Computed values

[PBEsol on r2SCAN+rVV10 geometries] a shorted capacitor of tetragonal (P4mm) PbZr0.5Ti0.5O3 (001) between TiN(001) electrodes, 16 cation planes thick, ending in (Zr,Ti)O2 below and PbO above, ordered alloy, rock-salt TiN strained to fit the film, abrupt single-domain model, polarized toward the top interface (remark: not checked against measurements; the electrode is strained by up to 5.5%; sensitive to spin; a band edge may be pinned at the Fermi level): Ez in the film (+z along the out-of-plane polarization) = 0.0 MV/cm
[LAK on r2SCAN geometries] non-crystalline In–Ga–Zn oxide with [In]:[Ga]:[Zn] = 1:3:6, O atom (bonded to 1 Ga and 3 Zn; 3.12 Å from the defect) at an O vacancy holding two H (charge +2; as one H on metal and a hydroxyl; the missing O was bonded to 4 Zn; nearest metals Zn at 1.8 Å, Zn at 2.1 Å, Zn at 2.7 Å, Zn at 2.9 Å and Ga at 3.5 Å) (remark: such values missed their lab check; a learned potential made the glass): ¹⁷O quadrupole coupling constant (C_Q) = 2.81 MHz
[r2SCAN meta-GGA] non-crystalline In–Ga–Zn oxide with [In]:[Ga]:[Zn] = 4:1:1, In atom (with a share of the trapped electrons; neighbours O at 2.16, 2.18, 2.19 and 2.27 Å; nearest metal In at 2.83 Å; 2.3 Å from the defect) at an O vacancy holding one H (charge -1; as H on metal; the missing O was bonded to 3 In and 1 Zn; nearest metals In at 1.9 Å, Zn at 2.2 Å, In at 2.3 Å, In at 2.5 Å and Ga at 3.2 Å) (remark: such values missed their lab check, which had only other elements; a learned potential made the glass; it may ionize in a larger cell; metals trap two of the electrons, and in HSE06 such forms are almost never as stable as charge +1): ¹¹⁵In quadrupolar coupling constant C_Q = -256 MHz, quadrupole asymmetry parameter η = 0.79
[harmonic transition-state theory on optB88-vdW//rev-vdW-DF2] Si3H8* → SiH3SiH2SiH2* + H* step on Si-terminated Mo3Si(110) at a N(CH3)2 precoverage of 3.7 nm⁻², 1.35 nm² surface supercell (remark: the same calculation in rev-vdW-DF2 missed its lab check on clean surfaces' barriers; the layer rearranges into a higher form than its reference, and a lower one may exist; an adsorbate has partly split; the search may have missed a lower arrangement of the layer): log10 of the forward rate constant in s⁻¹ at 200 °C = 9.6, log10 of the forward rate constant in s⁻¹ at 300 °C = 10.1, log10 of the forward rate constant in s⁻¹ at 400 °C = 10.5
[r2SCAN-D4/SMD//B3LYP-D4] aqueous-phase attack of the HF2⁻ ion that cleaves the Si–N bond of Si(OH)3-NHSi(NH2)3 (a cluster representing silicon nitride), microsolvated by 3 extra waters, 1 mol/L etchant, associative route (remark: this method missed its lab check): G(reactant complex) − G(separated reactants) at 25 °C = -15.8 kJ mol⁻¹, first transition-state free energy referenced to the reactants at infinite separation (silicon–fluorine bond formation, 25 °C) = 47.1 kJ mol⁻¹, Gibbs free energy of the intermediate (adduct) relative to the separated reactants at 25 °C = -8.6 kJ mol⁻¹, free energy of the product complex with respect to the isolated reactants at 25 °C = -42.9 kJ mol⁻¹
[DD-RSH-CAM] LiNbO3-type LiTaO3, substitutional silver impurity at the tantalum site (Ag_Ta) (remark: a further charge may be stable; the carriers may be the host's own; a charge may not be stable): most positive stable charge state = 4 e
[LAK with a full core hole on r2SCAN geometries] a-Ga-Zn-O (cation ratio Ga:Zn = 1:5), O atom (neighbours Ga at 1.88 Å (which has 4 O), Zn at 1.94 Å (4 O), Zn at 2.00 Å (4 O), Zn at 2.01 Å (4 O)), no defects, quench #7, broadening = 1 eV, energy calibrated to expt. ZnO peak (remark: such values missed their lab check; a learned potential made the glass): oxygen K-edge photoabsorption onset (defined by σ reaching 0.25 Mb) = 532.87 eV, center of gravity of the O K-edge absorption from 528 to 548 eV = 538.62 eV, oxygen K-shell absorption peak energy Ep (only peak) = 536.6 eV
[DFT (PBEsol)] Si diffusion along the Σ5(210)[001] symmetric tilt GB in bcc W (remark: the same calculation in r2SCAN missed its lab check): Si interstitial/interstitialcy migration energy, [1-20] direction = 2.29 eV
[harmonic transition-state theory on optB88-vdW//rev-vdW-DF2] reaction ScCl3* + Si* → ScCl2* + SiCl* on Sc/Si-terminated ScSi(010) (axes c < a < b) (remark: the same calculation in rev-vdW-DF2 missed its lab check on barriers; a bond is so stretched that an adsorbate may be little more than its pieces; close to its periodic image, so may depend on the cell's size): log10(k_rev/s⁻¹) at 300 °C, per site at unit coverages = 5.3
[r2SCAN on r2SCAN+rVV10 geometries] hydroxylated anatase TiO2(001), with 4.7 terminal OH per nm², O atom (in C11H19O2Ti; bonded to H and Ti, and to Ti of the surface) of the adsorbed product of the step O-Ti(C5Me5)(OMe)2* + H2O → O-Ti(C5Me5)(OH)(OMe)* + MeOH (earlier: Ti(C5Me5)(OMe)3 binds at O-H and loses OMe as MeOH), coverage 0.78 per nm² (remark: the real surface's full reconstruction is left out; the product may have lower forms): ground-state partial charge on O from Bader analysis = -1.27 e, Bader charge of O with the core hole (hole charge included) = -0.81 e, change in adsorbate Bader electron population from the ground state to the core-hole state (overestimates electron transfer) = 0.22
[DD-PBE0 on HSE06 geometries] wurtzite AlN, complex of a substitutional carbon impurity at the nitrogen site and a substitutional sulfur impurity at the nitrogen site (C_N–S_N), charge +1, spin 1/2, about Cs symmetry, nucleus: Al with 3 N at 1.87 to 1.89 Å and 1 C at 2.03 Å, 2.03 Å from the atom with the most spin (remark: the isotropic part lacks core polarization): ²⁷Al isotropic hyperfine coupling constant = 46.1 MHz, axial part b of the aluminum-27 hyperfine interaction (A∥ = A_iso + 2b) = 15.5 MHz
[PBEsol ΔSCF on HSE06+D3(BJ) geometries] amorphous HfO2 on monolayer WSe2, O atom (bonded to 3 Hf at 2.14 to 2.23 Å; 5.1 Å from the defect's centre; 2.8 Å into the amorphous HfO2 from the interface) at interstitial H (charge -1; 1.2 Å into the amorphous HfO2 from the interface) in a stack (remark: atoms' shifts narrowly missed their lab check; one small model of the interface): ΔBE(O 1s) vs. the interior mean of defect-free amorphous HfO2 = -0.41 eV, initial-state contribution to the O 1s core-level shift relative to the mean line position inside defect-free amorphous HfO2 = -0.32 eV, O 1s final-state shift, referenced to the mean peak position in the interior of the pristine amorphous HfO2 = -0.09 eV
[HSE06 hybrid DFT] 4H-SiC [P63mc], F on C's site next to Sc on Si's site, 4H polytype, charge -1, spin 1/2, on the hexagonal site of Si and the quasi-cubic site of C, about Cs symmetry, nucleus: Si with 3 C at 1.87 to 1.94 Å, 2.84 Å from the atom with the most spin, mean of 2 alike: Voronoi spin population of the atom = 0.197 electrons, s contribution to the site's PAW-sphere spin magnetisation = 0.028 electrons, p contribution to the site's PAW-sphere spin magnetisation = 0.074 electrons, integrated d spin density inside the atomic PAW sphere = 0.005 electrons
[binary-encounter-Bethe (BEB) theory on G0W0 levels//ωB97X-D3(BJ)] gaseous Mg(OiPr)2, name: diisopropoxomagnesium (remark: not checked against measurements): Maxwellian EII rate coefficient at kT_e = 2 eV = 5.7e-16 m³/s, Maxwellian EII rate coefficient at kT_e = 3 eV = 4.7e-15 m³/s, Maxwellian EII rate coefficient at kT_e = 5 eV = 3.1e-14 m³/s, Maxwellian EII rate coefficient at kT_e = 10 eV = 1.7e-13 m³/s
[r2SCAN-D4/SMD//B3LYP-D4 with no outer waters] aqueous conversion of [Ti(C3H2O4)(H2O)4]⁺ (octahedral, doublet, ligand bound by 2 carboxyl O) to [Ti(C3H3O4)(OH)(H2O)4]⁺ (octahedral, doublet, ligand bound by 1 carboxyl O, protonated at carboxyl O), balanced by liquid water; ligand, in any protonation state: malonate (remark: not checked against measurements): Gibbs energy change under standard-state conditions at 25 °C = 9.9 kJ mol⁻¹
[r2SCAN on HSE06 geometries] ZB GaAs, complex of a substitutional magnesium impurity at the gallium site and interstitial hydrogen (Mg_Ga–H_i), charge -1, spin 1/2, about Cs symmetry, nucleus: Ga with 4 As at 2.44 to 2.46 Å, 7.95 Å from the atom with the most spin (remark: this charge is never the stable one; not fully relaxed): Voronoi spin population of the atom = 0.030 electrons
[HSE06 on r2SCAN geometries] non-crystalline In–Ga–Zn oxide with [In]:[Ga]:[Zn] = 3:2:1, Ga atom (bonded to 4 O; 2.64 Å from the defect) at interstitial H (charge -1; as a hydroxyl; nearest metals Ga at 2.6 Å, Ga at 2.6 Å, In at 2.6 Å, Ga at 2.6 Å and In at 2.7 Å) (remark: such values missed their lab check; a learned potential made the glass; it may ionize in a larger cell; metals trap two of the electrons, and in HSE06 such forms are almost never as stable as charge +1): gallium-71 quadrupolar coupling C_Q = -24.4 MHz
[optB88-vdW//rev-vdW-DF2] bond scission in SiCl3N(CH3)2* to give N(CH3)2* and SiCl3* on ZrSi2(021) with Si termination (axis convention c < a < b) (remark: not checked against measurements): ΔE_rxn (species adsorbed separately) = -1.19 eV
[ωB97M-V//r2SCAN+rVV10] otherwise hydrogen-terminated Si(110) surface, reaction NH3(g) → NH2* + H* (dissociative adsorption) at two top atoms that face each other across a trough (bare Si and bare Si), surface cell area 1.25 nm² (remark: r2SCAN+rVV10 missed its lab check on barriers): barrier height referenced to the adsorbed state = 0.35 eV, ETS − E(separated reactants) = -1.52 eV, reverse activation energy = 1.35 eV
[ωB97X-D3(BJ)] gaseous Rh(CH3)3F3 (remark: a species has a lower, rearranged form): dipole moment = 3.37 D
[LAK on r2SCAN geometries] non-crystalline In–Ga–Zn oxide with [In]:[Ga]:[Zn] = 5:1:3, In atom (bonded to 5 O and 1 H; to 6 O without the defect; 2.08 Å from the defect) at an O vacancy holding two H (charge +2; as one H on metal and a hydroxyl; the missing O was bonded to 2 In, 1 Ga and 1 Zn; nearest metals In at 2.2 Å, Zn at 2.2 Å, In at 2.3 Å, Ga at 2.3 Å and In at 3.4 Å) (remark: such values missed their lab check, which had only other elements; a learned potential made the glass): ¹¹⁵In quadrupolar coupling constant C_Q = 224 MHz
[r2SCAN meta-GGA] Ga2O3 in the amorphous phase, O atom (bonded to 3 Ga at 1.82 to 2.00 Å) (the 3rd highest in coupling of 3 such), defect-free quenched configuration #8 (remark: such values missed their lab check; a learned potential made the glass): ¹⁷O quadrupole coupling constant (C_Q) = 4.68 MHz, quadrupole asymmetry parameter η = 0.56
[HSE06 (partly with r2SCAN force constants) + T-matrix and Boltzmann transport] zinc-blende ZnSe [F-43m], P on Se's site, charge -1, no free-carrier scattering, 1e20 defects/cm³ (remark: the same calculation in r2SCAN missed its lab check on dopants that give free carriers; the defect's scattering is probably a little low): average inverse relaxation time for phonon-defect scattering at 0.5 THz = 0.011 ns⁻¹, average inverse relaxation time for phonon-defect scattering at 1 THz = 0.24 ns⁻¹, average inverse relaxation time for phonon-defect scattering at 1.5 THz = 1.8 ns⁻¹, average inverse relaxation time for phonon-defect scattering at 2 THz = 16 ns⁻¹, average inverse relaxation time for phonon-defect scattering at 3 THz = 49 ns⁻¹
[r2SCAN+rVV10//rev-vdW-DF2] the reaction HfH(NH2)Cl2* → Hf(NH2)Cl2* + H* on Hf/N-terminated HfN(100) (remark: this method puts whole depositions too far uphill): ΔE_rxn (species adsorbed separately) = 1.01 eV